DFT results

r²SCAN gives an In atom (bonded to 5 O; 2.47 Å from the defect) at interstitial H (charge +1; as a hydroxyl; nearest metals In at 2.5 Å, In at 2.6 Å, In at 2.7 Å, In at 2.8 Å and In at 3.2 Å) in amorphous ternary oxide containing indium and zinc in a mole ratio of 5 to 1 (remark: not checked against measurements; a learned potential made the glass; without the cell's charged background, about 0.2 eV higher per unit of positive charge; with the core hole its sign may differ) an initial-state In 1s core-level binding energy shift relative to the In average in the defect-free film of 0.11 eV and an initial-state indium 1s core-electron binding energy minus that of the same atom without the defect of 0.21 eV. r²SCAN gives an In atom (bonded to 6 O; 3.71 Å from the defect) at an O vacancy (charge +2; the missing O was bonded to 4 In; nearest metals In at 2.2 Å, In at 2.6 Å, In at 2.7 Å, In at 2.8 Å and In at 3.6 Å) in glassy In2O3 (remark: not checked against measurements; a learned potential made the glass; includes a lasting rearrangement of the glass; without the cell's charged background, about 0.2 eV higher per unit of positive charge; with the core hole its sign may differ) an initial-state In 1s core-level binding energy shift relative to the In average in the defect-free film of 0.05 eV and an initial-state indium 1s core-electron binding energy minus that of the same atom without the defect of 0.20 eV. r²SCAN gives an In atom (bonded to 6 O; 3.51 Å from the defect) at an O vacancy holding one H (charge +1; as H on metal; the missing O was bonded to 3 In and 1 Zn; nearest metals In at 2.1 Å, In at 2.2 Å, Zn at 2.2 Å, In at 2.4 Å and Ga at 2.9 Å) in amorphous phase of In-Ga-Zn-O with 3:1:1 cation stoichiometry (remark: not checked against measurements; a learned potential made the glass; without the cell's charged background, about 0.2 eV higher per unit of positive charge; with the core hole its sign may differ) an initial-state In 1s core-level binding energy shift relative to the In average in the defect-free film of 0.52 eV and an initial-state indium 1s core-electron binding energy minus that of the same atom without the defect of 0.14 eV. r²SCAN predicts that an In atom (bonded to 6 O; 3.52 Å from the defect) at interstitial H (charge -1; as H on metal; nearest metals Zn at 1.6 Å, In at 1.9 Å, Zn at 2.7 Å, Zn at 3.0 Å and Zn at 3.1 Å) in amorphous ternary oxide containing indium and zinc in a mole ratio of 1 to 3 (remark: not checked against measurements; a learned potential made the glass; usually not the lowest form at this charge; without the cell's charged background, about 0.2 eV higher per unit of positive charge; with the core hole its sign may differ) has an initial-state In 1s core-level binding energy shift relative to the In average in the defect-free film of 0.03 eV and an initial-state indium 1s core-electron binding energy minus that of the same atom without the defect of 0.04 eV. r²SCAN predicts that an In atom (bonded to 6 O; 3.31 Å from the defect) at an O vacancy with one H 3.1 Å away (charge -1; as H on metal; the missing O was bonded to 4 In; the metals nearest to the vacant site are In at 1.7 Å, In at 1.9 Å, In at 2.2 Å, In at 3.1 Å and In at 3.7 Å) in amorphous phase of In-Ga-Zn-O with 10:1:1 cation stoichiometry (remark: not checked against measurements; a learned potential made the glass; it may ionize in a larger cell; metals trap two of the electrons, and in HSE06 such forms are almost never as stable as charge +1; without the cell's charged background, about 0.2 eV higher per unit of positive charge; with the core hole its sign may differ) has an initial-state In 1s core-level binding energy shift relative to the In average in the defect-free film of -0.26 eV and an initial-state indium 1s core-electron binding energy minus that of the same atom without the defect of -0.16 eV. r²SCAN gives an In atom (bonded to 5 O; 3.61 Å from the defect) at an O vacancy with one H 2.5 Å away (charge -1; as H on metal; the missing O was bonded to 3 In and 1 Zn; the metals nearest to the vacant site are In at 1.6 Å, In at 1.8 Å, Zn at 2.7 Å, In at 2.7 Å and In at 3.3 Å) in amorphous phase of In-Ga-Zn-O with 5:1:3 cation stoichiometry (remark: not checked against measurements; a learned potential made the glass; metals trap two of the electrons, and in HSE06 such forms are almost never as stable as charge +1; without the cell's charged background, about 0.2 eV higher per unit of positive charge; with the core hole its sign may differ) an initial-state In 1s core-level binding energy shift relative to the In average in the defect-free film of -0.12 eV and an initial-state indium 1s core-electron binding energy minus that of the same atom without the defect of 0.00 eV. r²SCAN gives an In atom (with a share of the trapped electrons; neighbours O at 2.08, 2.15 and 2.16 Å; nearest metal In at 2.83 Å; 4.87 Å from the defect) at interstitial H (charge -1; as a hydroxyl; nearest metals Zn at 2.4 Å, In at 2.7 Å, In at 2.8 Å, In at 2.8 Å and Ga at 3.4 Å) in amorphous phase of In-Ga-Zn-O with 4:2:3 cation stoichiometry (remark: not checked against measurements; a learned potential made the glass; it may ionize in a larger cell; metals trap two of the electrons, and in HSE06 such forms are almost never as stable as charge +1; includes a lasting rearrangement of the glass; without the cell's charged background, about 0.2 eV higher per unit of positive charge; with the core hole its sign may differ) an initial-state In 1s core-level binding energy shift relative to the In average in the defect-free film of 0.14 eV and an initial-state indium 1s core-electron binding energy minus that of the same atom without the defect of 0.00 eV. r²SCAN predicts that an In atom (bonded to 5 O and 1 H; to 6 O without the defect; 2.09 Å from the defect) at interstitial H (charge -1; as H on metal; nearest metals Ga at 1.8 Å, In at 2.1 Å, In at 2.4 Å, In at 3.3 Å and Ga at 3.5 Å) in amorphous In-Ga oxide (In:Ga = 1:2) (remark: not checked against measurements; a learned potential made the glass; usually not the lowest form at this charge; includes a lasting rearrangement of the glass; without the cell's charged background, about 0.2 eV higher per unit of positive charge; with the core hole its sign may differ) has an initial-state In 1s core-level binding energy shift relative to the In average in the defect-free film of -0.09 eV and an initial-state indium 1s core-electron binding energy minus that of the same atom without the defect of -0.05 eV. r²SCAN predicts that an In atom (bonded to 6 O; 3.91 Å from the defect) at an O vacancy holding one H (charge -1; as H on metal; the missing O was bonded to 2 In and 1 Ga; nearest metals Ga at 1.9 Å, In at 2.3 Å, In at 2.3 Å, In at 3.3 Å and In at 3.5 Å) in amorphous phase of In-Ga-Zn-O with 3:2:1 cation stoichiometry (remark: not checked against measurements; a learned potential made the glass; it may ionize in a larger cell; metals trap two of the electrons, and in HSE06 such forms are almost never as stable as charge +1; without the cell's charged background, about 0.2 eV higher per unit of positive charge; with the core hole its sign may differ) has an initial-state In 1s core-level binding energy shift relative to the In average in the defect-free film of -0.16 eV and an initial-state indium 1s core-electron binding energy minus that of the same atom without the defect of 0.08 eV. r²SCAN gives an In atom (with a share of the trapped electrons; neighbours O at 2.11, 2.14, 2.29, 2.37 and 2.38 Å; nearest metal In at 2.89 Å; 1.94 Å from the defect) at an O vacancy (charge 0; the missing O was bonded to 3 In; nearest metals In at 1.6 Å, In at 1.9 Å, In at 2.3 Å, In at 3.3 Å and In at 3.5 Å) in amorphous ternary oxide containing indium and gallium in a mole ratio of 2 to 1 (remark: not checked against measurements; a learned potential made the glass; with the core hole its sign may differ) an initial-state In 1s core-level binding energy shift relative to the In average in the defect-free film of 0.12 eV and an initial-state indium 1s core-electron binding energy minus that of the same atom without the defect of 0.47 eV. r²SCAN gives an In atom (bonded to 5 O; to 6 O without the defect; 2.46 Å from the defect) at an O vacancy holding one H (charge +1; as H on metal; the missing O was bonded to 3 In and 1 Zn; nearest metals In at 2.1 Å, In at 2.2 Å, In at 2.5 Å, Zn at 2.7 Å and In at 3.6 Å) in amorphous ternary oxide containing indium and zinc in a mole ratio of 2 to 1 (remark: not checked against measurements; a learned potential made the glass; includes a lasting rearrangement of the glass; without the cell's charged background, about 0.2 eV higher per unit of positive charge; with the core hole its sign may differ) an initial-state In 1s core-level binding energy shift relative to the In average in the defect-free film of 0.46 eV and an initial-state indium 1s core-electron binding energy minus that of the same atom without the defect of 0.42 eV. r²SCAN gives an In atom (bonded to 5 O; 3.51 Å from the defect) at an O vacancy holding one H (charge +1; as H on metal; the missing O was bonded to 3 In; nearest metals In at 2.1 Å, In at 2.3 Å, In at 2.5 Å, Zn at 3.4 Å and In at 3.5 Å) in amorphous In-Ga-Zn oxide (In:Ga:Zn = 5:1:6) (remark: not checked against measurements; a learned potential made the glass; without the cell's charged background, about 0.2 eV higher per unit of positive charge; with the core hole its sign may differ) an initial-state In 1s core-level binding energy shift relative to the In average in the defect-free film of 0.21 eV and an initial-state indium 1s core-electron binding energy minus that of the same atom without the defect of 0.10 eV. r²SCAN gives an In atom (neighbours O at 2.07, 2.10, 2.17, 2.17 and 2.41 Å; nearest metal Zn at 3.06 Å; 2.32 Å from the defect) at an O vacancy (charge +2; the missing O was bonded to 2 In and 1 Ga; nearest metals Ga at 2.1 Å, In at 2.3 Å, In at 3.2 Å, In at 3.2 Å and Zn at 4.0 Å) in amorphous InGaZnO4 of low density (4.75 g/cm³) (remark: not checked against measurements; a learned potential made the glass; includes a lasting rearrangement of the glass; without the cell's charged background, about 0.2 eV higher per unit of positive charge; with the core hole its sign may differ) an initial-state In 1s core-level binding energy shift relative to the In average in the defect-free film of 0.54 eV and an initial-state indium 1s core-electron binding energy minus that of the same atom without the defect of 0.73 eV. r²SCAN gives an In atom (bonded to 6 O; 2.82 Å from the defect) at interstitial H (charge -1; as a hydroxyl; nearest metals Zn at 2.6 Å, Zn at 2.6 Å, In at 2.6 Å, In at 2.8 Å and In at 2.8 Å) in amorphous phase of In-Ga-Zn-O with 2:1:3 cation stoichiometry (remark: not checked against measurements; a learned potential made the glass; it may ionize in a larger cell; metals trap two of the electrons, and in HSE06 such forms are almost never as stable as charge +1; includes a lasting rearrangement of the glass; without the cell's charged background, about 0.2 eV higher per unit of positive charge; with the core hole its sign may differ) an initial-state In 1s core-level binding energy shift relative to the In average in the defect-free film of -0.30 eV and an initial-state indium 1s core-electron binding energy minus that of the same atom without the defect of 0.08 eV. r²SCAN predicts that an In atom (bonded to 5 O and 1 H; to 5 O without the defect; 2.08 Å from the defect) at an O vacancy with one H 3.4 Å away (charge -1; as H on metal; the missing O was bonded to 3 In and 1 Zn; the metals nearest to the vacant site are Zn at 1.6 Å, In at 1.9 Å, In at 1.9 Å, In at 2.8 Å and In at 3.4 Å) in amorphous ternary oxide containing indium and zinc in a mole ratio of 1 to 1 (remark: not checked against measurements; a learned potential made the glass; it may ionize in a larger cell; metals trap two of the electrons, and in HSE06 such forms are almost never as stable as charge +1; without the cell's charged background, about 0.2 eV higher per unit of positive charge; with the core hole its sign may differ) has an initial-state In 1s core-level binding energy shift relative to the In average in the defect-free film of -0.09 eV and an initial-state indium 1s core-electron binding energy minus that of the same atom without the defect of 0.04 eV. r²SCAN predicts that an In atom (bonded to 6 O; to 5 O without the defect; 3.73 Å from the defect) at interstitial H (charge -1; as a hydroxyl; nearest metals Ga at 2.6 Å, In at 2.6 Å, In at 2.6 Å, Ga at 3.1 Å and In at 3.2 Å) in amorphous In-Ga oxide (In:Ga = 1:1) (remark: not checked against measurements; a learned potential made the glass; it may ionize in a larger cell; metals trap two of the electrons, and in HSE06 such forms are almost never as stable as charge +1; includes a lasting rearrangement of the glass; without the cell's charged background, about 0.2 eV higher per unit of positive charge; with the core hole its sign may differ) has an initial-state In 1s core-level binding energy shift relative to the In average in the defect-free film of 0.32 eV and an initial-state indium 1s core-electron binding energy minus that of the same atom without the defect of -0.08 eV. r²SCAN predicts that an In atom (with a share of the trapped electrons; neighbours O at 2.14, 2.20, 2.25, 2.26 and 2.27 Å; nearest metal Ga at 2.81 Å; 2.0 Å from the defect) at an O vacancy with one H 3.9 Å away (charge -1; as H on metal; the missing O was bonded to 1 In, 2 Ga and 1 Zn; the metals nearest to the vacant site are Ga at 1.8 Å, In at 2.0 Å, In at 2.2 Å, Zn at 2.5 Å and In at 3.2 Å) in amorphous In-Ga-Zn oxide (In:Ga:Zn = 1:2:1) (remark: not checked against measurements; a learned potential made the glass; the structure isn't a minimum in HSE06; metals trap two of the electrons, and in HSE06 such forms are almost never as stable as charge +1; without the cell's charged background, about 0.2 eV higher per unit of positive charge; with the core hole its sign may differ) has an initial-state In 1s core-level binding energy shift relative to the In average in the defect-free film of -0.04 eV and an initial-state indium 1s core-electron binding energy minus that of the same atom without the defect of 0.22 eV. r²SCAN predicts that an In atom (neighbours O at 2.14, 2.23, 2.24, 2.24 and 2.42 Å; H at 1.81 Å; nearest metal Zn at 3.01 Å; 1.8 Å from the defect) at an O vacancy with one H 2.1 Å away (charge -1; as H on metal; the missing O was bonded to 3 In; the metals nearest to the vacant site are In at 1.8 Å, In at 2.1 Å, In at 2.5 Å, In at 3.7 Å and In at 3.7 Å) in amorphous phase of In-Ga-Zn-O with 3:1:2 cation stoichiometry (remark: not checked against measurements; a learned potential made the glass; the structure isn't a minimum in HSE06; it may ionize in a larger cell; metals trap two of the electrons, and in HSE06 such forms are almost never as stable as charge +1; without the cell's charged background, about 0.2 eV higher per unit of positive charge; with the core hole its sign may differ) has an initial-state In 1s core-level binding energy shift relative to the In average in the defect-free film of 0.04 eV and an initial-state indium 1s core-electron binding energy minus that of the same atom without the defect of 0.13 eV. r²SCAN predicts that an In atom (neighbours O at 2.08, 2.14, 2.19, 2.22, 2.22 and 2.23 Å; nearest metal In at 3.15 Å; 2.58 Å from the defect) at interstitial H (charge +1; as a hydroxyl; nearest metals In at 2.6 Å, In at 2.6 Å, In at 2.6 Å, In at 2.8 Å and In at 3.2 Å) in amorphous ternary oxide containing indium and gallium in a mole ratio of 3 to 1 (remark: not checked against measurements; a learned potential made the glass; includes a lasting rearrangement of the glass; without the cell's charged background, about 0.2 eV higher per unit of positive charge; with the core hole its sign may differ) has an initial-state In 1s core-level binding energy shift relative to the In average in the defect-free film of -0.26 eV and an initial-state indium 1s core-electron binding energy minus that of the same atom without the defect of -0.44 eV. r²SCAN gives an In atom (neighbours O at 2.04, 2.15, 2.17, 2.19, 2.22 and 2.35 Å; nearest metal Ga at 2.99 Å) in amorphous In-Ga-Zn oxide (In:Ga:Zn = 1:4:1) (defect-free, quenched sample 6) (remark: not checked against measurements; a learned potential made the glass) an initial-state In 1s core-level binding energy shift relative to the In average in the defect-free film of -0.34 eV. r²SCAN gives an In atom (bonded to 6 O; 3.28 Å from the defect) at interstitial H (charge -1; as a hydroxyl; nearest metals In at 2.6 Å, In at 2.7 Å, In at 2.8 Å, Zn at 3.2 Å and In at 3.2 Å) in amorphous phase of In-Ga-Zn-O with 4:1:1 cation stoichiometry (remark: not checked against measurements; a learned potential made the glass; it may ionize in a larger cell; metals trap two of the electrons, and in HSE06 such forms are almost never as stable as charge +1; without the cell's charged background, about 0.2 eV higher per unit of positive charge; with the core hole its sign may differ) an initial-state In 1s core-level binding energy shift relative to the In average in the defect-free film of 0.32 eV and an initial-state indium 1s core-electron binding energy minus that of the same atom without the defect of -0.11 eV. r²SCAN predicts that an In atom (bonded to 5 O; to 6 O without the defect; 2.33 Å from the defect) at an O vacancy (charge +2; the missing O was bonded to 2 In and 1 Ga; nearest metals In at 2.3 Å, In at 2.3 Å, Ga at 3.2 Å, Ga at 3.3 Å and Ga at 3.3 Å) in amorphous phase of In-Ga-Zn-O with 1:1:2 cation stoichiometry (remark: not checked against measurements; a learned potential made the glass; includes a lasting rearrangement of the glass; without the cell's charged background, about 0.2 eV higher per unit of positive charge; with the core hole its sign may differ) has an initial-state In 1s core-level binding energy shift relative to the In average in the defect-free film of 0.34 eV and an initial-state indium 1s core-electron binding energy minus that of the same atom without the defect of 0.32 eV. r²SCAN gives an In atom (bonded to 5 O; 3.98 Å from the defect) at an O vacancy (charge 0; the missing O was bonded to 1 In, 2 Ga and 1 Zn; nearest metals Ga at 1.6 Å, Ga at 1.6 Å, In at 2.2 Å, Zn at 2.4 Å and In at 3.7 Å) in amorphous In-Ga-Zn oxide (In:Ga:Zn = 2:1:1) (remark: not checked against measurements; a learned potential made the glass; with the core hole its sign may differ) an initial-state In 1s core-level binding energy shift relative to the In average in the defect-free film of 0.44 eV and an initial-state indium 1s core-electron binding energy minus that of the same atom without the defect of 0.04 eV.